PET-OMat-S (machine-learned potential) run on VTi4HfN6 in P3m1, No. 156 finished: lowest zone-center optical phonon frequency (negative if imaginary) = 89.47 cm^-1